Calculated properties

Task: estimate the r2SCAN+rVV10 result for CrZr$_3$S$_8$ (R$\bar{3}$m, #166).
Answer: sliding barrier ΔE$_{slide}$ 2.94 meV Å⁻² and sliding barrier ΔE$_{slide}$ (larger value if there are two inequivalent gaps) 2.94 meV Å⁻²

Task: estimate the DFT-r2SCAN result for Fe$_{11}$Co$_5$ (P4/mmm, #123) (remark: 41% if the elements aren't told apart).
Answer: fractional area of the dominant set of symmetry-equivalent faces on the Wulff polyhedron 27 %

Task: estimate the DFT-HSE06 result for LuTa3O9 (P21/m).
Answer: theoretical energy band gap 4.98 eV

Q: What does the study of a defect in DD-RSH-CAM (with r2SCAN's lattice and size correction) give for Sr at an interstitial site ($\mathrm{Sr_{i}}$) in Ba$_6$ZrO$_8$ (Fm$\bar{3}$m, #225)?
A: The DD-RSH-CAM depth of the defect's deepest level from the nearer band edge is 0.84 eV.

Task: estimate the DFT-r2SCAN result for the (0001) surface of Fe6AlGe (R-3m) (slab: large).
Answer: energy of carbon adsorption with the regularized-restored SCAN (r²SCAN) functional 1.89 eV, energy of oxygen adsorption with the regularized-restored SCAN (r²SCAN) functional -0.73 eV and r2SCAN-calculated ΔΔE_ads(C − O) 2.621 eV

Task: estimate the DFT-HSE06 result for wurtz-stannite Li$_2$CdGeO$_4$.
Answer: theoretical direct band gap 4.34 eV

Task: estimate the r2SCAN+U result for Mg$_7$SnGe$_8$O$_{24}$ (R3, #146) (no spin).
Answer: atomic volume 10.1 Å^3/atom

Q: What does DFT-r2SCAN give for Mg at an interstitial site ($\mathrm{Mg_{i}}$) in AlB2-type zirconium diboride (remark: with one B atom pushed out of its site)?
A: The voltage for inserting one magnesium atom is -5.03 V and the volume occupied by a single inserted Mg atom is 25.6 Å^3.

Task: estimate the the study of a defect (r2SCAN, against HSE06's band edges, with one trapped carrier's self-interaction removed) result for Na at an interstitial site ($\mathrm{Na_{i}}$) in zinc metasilicate (Ibam, #72).
Answer: E$_f$(defect) at E$_F$ = (E$_V$ + E$_C$)/2 for the most favorable chemical potentials 0.43 eV and interstitial formation energy at mid-gap (elemental reference) -1.14 eV

Task: estimate the DFT-HSE06 result for LaBiOSe2 (P4/nmm).
Answer: theoretical direct band gap 1.02 eV

Q: What does DFT-r2SCAN give for Mo$_2$NiP (P2$_1$/m, #11)?
A: The atomic volume is 13.2 Å^3/atom.

Q: What does the study of a defect (r2SCAN, against HSE06's band edges) give for Ag at an interstitial site ($\mathrm{Ag_{i}}$) in Zr$_5$Ti$_7$O$_{24}$ (Pc, #7)?
A: The E$_f$(defect) at E$_F$ = (E$_V$ + E$_C$)/2 for the most favorable chemical potentials is 3.80 eV and the interstitial formation energy at mid-gap (elemental reference) is 3.80 eV.

Q: What does DFT-r2SCAN give for SrGaH$_5$ (Pnma, #62)?
A: The bulk modulus is 27 GPa.

Task: estimate the DFT-r2SCAN result for Sr$_4$Sn$_{11}$TcO$_{16}$ (Pm, #6) (remark: the magnetic order is undecided).
Answer: maximum atomic magnetic moment μ$_{max}$ 1.58 μ_B, saturation magnetisation μ_0M_s 0.06 T and energy gain of the FM state over the most stable alternative spin configuration -0.1 meV per magnetic atom

Task: estimate the the study of a defect (r2SCAN, against HSE06's band edges) result for Li on Mg's site in MgGeAs2 (I-42d).
Answer: E$_f$(defect) at E$_F$ = (E$_V$ + E$_C$)/2 for the most favorable chemical potentials 0.51 eV

Task: estimate the learned potential, on a structure that it relaxed and DFT didn't result for the (110) surface of CuMn2O4 (I41/amd).
Answer: Cl adsorption energy from a machine-learned potential (geometry optimized with that potential, not DFT) -0.36 eV, OH adsorption energy E$_{ads}$ by machine-learned force field (MLFF-optimised geometry, not re-optimised with DFT) 0.66 eV and MLIP adsorption energy of Cl relative to that of OH (MLIP-relaxed structure, no DFT relaxation) -1.02 eV

Task: estimate the DFT-r2SCAN result for the (103) facet of MgTiGa$_2$ (P4/mmm, #123).
Answer: surface energy γ 1.08 J m-2

Task: estimate the DFT-r2SCAN result for Mn$_{13}$Ge$_2$ (P$\bar{1}$, #2).
Answer: shear modulus 42 GPa and elastic modulus (E) 107 GPa

Task: estimate the r2SCAN+rVV10 result for Li$_3$La$_4$Bi$_8$ (P$\bar{4}$m2, #115).
Answer: shear modulus 28 GPa and elastic modulus (E) 69 GPa

Q: What does DFT-HSE06 give for Ca$_5$CdO$_6$ (C2/m, #12)?
A: The theoretical energy band gap is 4.74 eV.

Q: What does B3LYP give for NaBa$_7$W$_8$O$_{32}$ (I$\bar{4}$, #82)?
A: The atomic volume is 17.3 Å^3/atom.

Task: estimate the HSEsol result for Sr8Ca15ScSb16 (Cm).
Answer: formation energy from the elements -1.16 eV atom⁻¹

Task: estimate the DFT-r2SCAN result for the (112) facet of NbNiP (Pnma, #62) (no spin).
Answer: surface energy γ 1.83 J m-2

Q: What does DFT-r2SCAN give for SrNiSn$_2$ (Cmcm, #63)?
A: The formation energy from the elements is -0.52 eV atom⁻¹.